First-principles data

| compound | theory | energy change on exchange with a surface atom [eV] |
|---|---|---|
| single Ag atom adsorbed on Fe(100) | RPBE | 0.636 |
| single Ta atom adsorbed on Ni(100) | RPBE | -1.067 |